Computed values

PBE predicts that LaPt [Cmcm, No. 63] has a DOS within ~0.2 eV of EF of 0.760 states/eV per atom and an average Fermi velocity of 5.269 10⁵ m/s.
WC predicts that PdNi₃Sn₂Si₂ [Pm, No. 6] ((001) plane strained biaxially by -1.5%) has a DOS within ~0.2 eV of EF of 0.490 states/eV per atom, a strain energy Es of 3.267 meV atom⁻¹ and an average in-plane stress (σxx + σyy)/2 (tensile > 0) of -2.029 GPa.
PBE gives TaNb2N3 [Amm2] (remark: doubtful) a DOS within ~0.2 eV of EF of 0.080 states/eV per atom.
WC predicts that Co₂PtSi₆ [P3̄m1, No. 164] has a DOS within ~0.2 eV of EF of 0.248 states/eV per atom.
r2SCAN gives TiPtNi₂Si₄ [Pm, No. 6] (under 10 GPa pressure) a DOS within ~0.2 eV of EF of 0.497 states/eV per atom.
PBEsol gives MnFePt₆ [P4/mmm, No. 123] (+1.5% uniaxial strain parallel to [110]) a DOS within ~0.2 eV of EF of 0.827 states/eV per atom, a spin polarization near the Fermi level of -5.60 %, a largest atomic spin magnetic moment of 3.724 μ_B, a strain energy Es of 2.693 meV atom⁻¹ and a tension-positive uniaxial stress of 3.906 GPa.
r²SCAN+rVV10 predicts that Ta2WCN2 [Pm] (+3.6% uniaxial strain along [001]) has a DOS within ~0.2 eV of EF of 0.136 states/eV per atom.
revPBE gives MoAl3 [I4/mmm] a DOS within ~0.2 eV of EF of 0.746 states/eV per atom and an average Fermi velocity of 3.199 10⁵ m/s.
PBE predicts that a sheet of PbTiSe3 has a DOS within ~0.2 eV of EF of 0.378 states/eV per atom.
PBEsol predicts that a two-dimensional (2D) nanosheet of WSeTe has a DOS within ~0.2 eV of EF of 0.259 states/eV per atom.
PBE gives Li₂AgP [P6₃/mmc, No. 194] (under 3 GPa pressure) a DOS within ~0.2 eV of EF of 0.073 states/eV per atom.
r2SCAN gives cadmium tin nitride [R3m, No. 160] (at the lattice parameters of ZnSnN₂) a DOS within ~0.2 eV of EF of 0.104 states/eV per atom.